Simulation summary

Calculations on a Ge atom (bonded to 1 Si at 2.40 Å and 2 Ge at 2.45 to 2.60 Å; 2.1 Å from the defect's centre; 4.9 Å into the Si0.5Ge0.5 from the interface) at a Ge vacancy (charge 0; 3.5 Å into the Si0.5Ge0.5 from the interface) in a stack of epi-Si$_{0.5}$Ge$_{0.5}$ on (001) Si with no strain relaxation with r2SCAN ΔSCF on HSE06 geometries (remark: atoms' shifts narrowly missed their lab check; one small model of the interface) yield a Ge 2p binding energy minus its average over interior sites of the Si$_{0.5}$Ge$_{0.5}$ without the defect of -0.21 eV.
Calculations on bismuth at a substitutional site adjacent to tin at a substitutional site in diamond-cubic germanium [Fd$\bar{3}$m] (at the measured lattice, charge +1, atom: Ge with 3 Ge at 2.43 to 2.44 Å and 1 Bi at 2.67 Å, 2.7 Å from the defect) with r2SCAN ΔSCF (remark: such values missed their lab check; one k-point can split like atoms by about 0.3 eV) yield a Ge 2p core-level shift relative to the perfect crystal of 0.35 eV, an initial-state contribution to the Ge 2p core-level shift relative to the perfect crystal of 0.40 eV and a final-state contribution to the Ge 2p core-level shift relative to the perfect crystal of -0.05 eV.
With PBEsol ΔSCF on r2SCAN geometries, we obtain for F on O's site next to a vacancy of O in alpha-quartz GeO2 [P3121] (charge +1, atom: Ge with 3 O at 1.74 to 2.04 Å and 1 Ge at 2.48 Å, part of the defect) (remark: such values missed their lab check) a Ge 2p core-level shift relative to the perfect crystal of 0.89 eV.
With r2SCAN ΔSCF on HSE06 geometries, we obtain for a Ge atom (bonded to 1 F at 1.75 Å and 3 Ge at 2.40 to 2.44 Å; bonded to the added F; 1.1 Å into the Ge from the interface) at a Ge dangling bond (backed by three Ge) with added F (charge 0; 0.7 Å into the Ge from the interface) in a stack of nitrided GeO$_2$/Ge(001) (remark: atoms' shifts narrowly missed their lab check; one small model of the interface) a ΔE$_B$(Ge 2p) referenced to the mean E$_B$ inside the Ge without the defect of 0.58 eV.
With PBEsol ΔSCF on HSE06 geometries, we obtain for a Ge atom (bonded to 2 Si at 2.41 to 2.58 Å and 2 Ge at 2.45 to 2.46 Å; 4.2 Å from the defect's centre; 7.7 Å into the Si0.5Ge0.5 from the other interface) at interstitial H (charge -1; 7.9 Å into the Si0.5Ge0.5 from the interface) in a stack of SiO$_2$/Si$_{0.5}$Ge$_{0.5}$(001) system with the in-plane lattice parameter fixed to that of Si (remark: atoms' shifts narrowly missed their lab check; one small model of the interface; the alloy is an ordered stand-in) a Ge 2p binding energy minus its average over interior sites of the Si$_{0.5}$Ge$_{0.5}$ without the defect of -0.60 eV, a Ge 2p initial-state shift with respect to the average binding energy in the interior of the Si$_{0.5}$Ge$_{0.5}$ without the defect of -0.57 eV and a final-state contribution to the Ge 2p binding-energy shift relative to the mean line inside defect-free Si$_{0.5}$Ge$_{0.5}$ of -0.03 eV.
Calculations on a germanium substitutional on aluminum adjacent to a magnesium substitutional on aluminum in α-alumina (charge 0, atom: Ge with 6 O at 1.88 to 1.92 Å, part of the defect) with PBEsol ΔSCF on r2SCAN geometries (remark: such values missed their lab check) yield a ΔE$_B$(Ge 2p) relative to Ge_Al (q = +1) of -0.54 eV.
With HSE06 ΔSCF, we obtain for a Ge atom (bonded to 3 Si at 2.38 to 2.41 Å and 1 Ge at 2.43 Å; 4.8 Å from the defect's centre; 6.2 Å into the Si0.75Ge0.25 from the interface) at interstitial H (charge -1; 8.7 Å into the Si0.75Ge0.25 from the interface) in a stack of SiO2 on Si0.75Ge0.25(001) strained to Si (remark: atoms' shifts narrowly missed their lab check; one small model of the interface; the alloy is an ordered stand-in) a Ge 2p binding energy minus its average over interior sites of the Si$_{0.75}$Ge$_{0.25}$ without the defect of -0.35 eV.